First-principles data

At the HSEsol level, a (010)-oriented BeCd2SeTe2 surface [Imm2, No. 44] (6.4 Å slab) shows a calculated Eg of 1.65 eV. According to HSE06, a (100)-oriented K3F2Br surface [Immm, No. 71] (8.5 Å slab) has a calculated Eg of 4.80 eV.